DFT results

r2SCAN predicts that an O atom (bonded to 1 In, 1 Ga and 1 Zn; 3.79 Å from the defect) at an O vacancy holding one H (charge -1; as H on metal; the missing O was bonded to 2 In and 2 Zn; nearest metals Zn at 2.1 Å, In at 2.2 Å, In at 2.3 Å, Zn at 2.3 Å and Ga at 3.4 Å) in low-density amorphous InGaZnO$_{4}$ (5.24 g/cm³) (remark: such values missed their lab check; a learned potential made the glass; it may ionize in a larger cell; metals trap two of the electrons, and in HSE06 such forms are almost never as stable as charge +1) has a C_Q(¹⁷O) of 4.84 MHz and an EFG asymmetry parameter η of 0.51.